Calculated properties

* Ni12Sn3Si (#123): r²SCAN magnetization M 0.04 μ_B/atom
* Li2TlMnBr6 (#148): r2SCAN+U+rVV10 magnetization M 0.00 μ_B/atom
* La2ScCrSe6 (#14): r²SCAN magnetization M 0.30 μ_B/atom
* NiPt4Au (#123): r²SCAN magnetization M 0.33 μ_B/atom